crystal	symmetry	functional	result
AgGaMg2S4	I-42m, no. 121	strained cells' stresses (r2SCAN)	longitudinal elastic stiffness given to AMSET 91 GPa
ordered Ge0.5Si0.5S2	I-4, no. 82	perturbation theory (r2SCAN)	electronic dielectric constant supplied to AMSET 5.3
Cd2Na2Te5Tl3	C2/m, no. 12	r2SCAN+rVV10	current spin polarisation (positive for majority spin) 0.00 %; root mean square Fermi velocity 4.36 10⁵ m/s; smallest principal plasma frequency 0.44 eV; bulk resistivity times mean free path, ρ_0λ 72.4 10⁻¹⁶ Ω m²; minimum ρλ over the transport axes 49.6 10⁻¹⁶ Ω m²; product of bulk resistivity and mean free path along the least favourable axis 773.9 10⁻¹⁶ Ω m²
Ag2FeGeSe4	Pmn21, no. 31	time-dependent LDA	main EELS peak energy (TDDFT) 17.1 eV